We ran optB86b-vdW on a bilayer of GaSe-type GaInS2 (S-In-Ga-S from the bottom) on HfSe2 sliding from AbC AbbA to AbC BccB stacking (stacking written from the bottom layer up, anion sites capitalized, lattice mismatch fully accommodated by strain) (remark: not checked against measurements; sensitive to the choice of valence shells) and found that its interlayer binding energy (in AbC AbbA stacking) is 20.90 meV/Å², its sliding barrier out of AbC AbbA stacking is 22.82 meV per unit cell, its ΔE/A for sliding out of AbC AbbA stacking is 1.898 meV/Å², its sliding barrier height leaving AbC BccB stacking is 7.67 meV per unit cell and its peak interlayer shear stress (out of AbC AbbA stacking) is 397 MPa.

When a (311) slab of platinum (Pt) [#225] (15.4 Å thick slab, stepped cut, 2.79 × 9.24 Å surface cell, topmost Pt atom) is calculated with r2SCAN meta-GGA (remark: a lower, probably false magnetic state was set aside), the Bader effective charge Q is -0.09 e and the minimum Pt-Pt distance is 2.684 Å.

When an ordered monolayer of the amine C4H11N (R-NH2 → RNH2*, R = butyl) on pristine ZrN(100) (packing density 3.18 molecules/nm², 1 per supercell) is calculated with BEEF-vdW on rev-vdW-DF2 geometries (remark: this kind of calculation missed its lab check; such changes were mostly too negative; its size may be too small, as electrons can leak through the layer), the coating-induced work function change is -0.63 eV.

We ran PBEsol ΔSCF on r2SCAN+rVV10 geometries on a surface Ru atom (bonded to H, O and 9 Ru; 1.1 Å below the adsorbate-free surface's top heavy atom; one of 2 alike) beside reacted SiH3(NEt2) (split into C4H11NSi (on O and Ru) and 2 × H (on Ru)) on Ru(0001), with a quarter layer of O in hcp hollows (2×2) (coverage 0.99 per nm²) (remark: its lab check passed, but had no case like this; other products may be lower) and found that its Ru 3d5/2 core-level binding energy relative to EF (calibrated against one experimental peak) is 279.94 eV and its ruthenium 3d5/2 core-electron binding energy shift (ΔCEBE) from the same level in the substrate is -0.05 eV.

When the transition state of the gas-phase silylation NbI5 + SiHCl3 → Nb(SiCl3)I4 + HI (singlet path) is calculated with ωB97X-D3(BJ), the breaking Nb–I bond length is 3.32 Å, the Mayer bond order of the breaking Nb–I bond is 0.44, the breaking H–Si bond length is 1.92 Å, the Mayer bond order of the breaking H–Si bond is 0.13, the Nb···Si separation in the nascent bond is 2.69 Å and the Mayer bond order of the developing niobium–silicon bond is 0.78.

When the reaction CHOH* → HCO* + H* on Si-terminated Mo5Si3(110) is calculated with r2SCAN+rVV10//rev-vdW-DF2 (remark: the same calculation in rev-vdW-DF2 missed its lab check), the activation energy from the adsorbed reactant is 0.83 eV.

When titanium monoaluminide (TiAl) [#123] (L1_0 structure, deformed only along the normal to (100), lattice in the plane held) is calculated with DFT (PBEsol) (remark: past the first instability in r2SCAN), the true stress at 21% elongation is 23.3 GPa, the true stress at 24% elongation is 24.1 GPa, the true stress at 27% elongation is 24.4 GPa, the true stress at 30% elongation is 24.3 GPa, the true stress at 33% elongation is 24.0 GPa and the true stress at 36% elongation is 23.5 GPa.

We ran RPBE//r2SCAN+rVV10 on the etch step (*Si)3SiBr + H2O(g) → (*Si)3Si(OH) + HBr(g) (H2O replacing Br) on Br-terminated Si(111) (one Br per surface Si atom) (1.15 nm² surface cell) (remark: r2SCAN+rVV10 missed its lab check on barriers; a higher saddle may lie on the way) and found that its activation energy from the adsorbed state is 2.07 eV, its transition-state energy relative to the separated reactants is 2.10 eV and its reverse barrier from the adsorbed products is 2.21 eV.